DFT results

Crystal  Space group  Theory  Mixing energy relative to Ge$_{2}$Si and Sn$_{2}$Si in the Imma structure [meV atom⁻¹]
Sn$_{3}$GeSi$_{2}$  #2  DFT-HSE06  9.793